DFT results

r2SCAN meta-GGA gives NiAs-type CuSn [P6_3/mmc, hexagonal] a mean Bader basin volume (Cu) of 14.7 Å³ and a mean Bader basin volume (Sn) of 22.5 Å³.